DFT results

RbTl3Np2Se6 (C2/m) / r2SCAN+rVV10 / electrons per atom (filled shells, Rb 4p) 6.0 / band centre from the valence band top (filled shells, Rb 4p) -10.67 eV / electrons per atom (filled shells, Tl 6s) 1.9 / band centre from the valence band top (filled shells, Tl 6s) -4.80 eV / electrons per atom (filled shells, Tl 6p) 1.0 / electrons per atom (filled shells, Np 6d) 2.3
TiMnRh6 (P4/mmm) / r²SCAN / electrons per atom (filled shells, Ti 3d) 2.7 / band centre from the Fermi level (filled shells, Ti 3d) -2.44 eV / electrons per atom (filled shells, Mn 3d) 5.5 / band centre from the Fermi level (filled shells, Mn 3d) -2.84 eV / electrons per atom (filled shells, Rh 4d) 8.3 / band centre from the Fermi level (filled shells, Rh 4d) -2.82 eV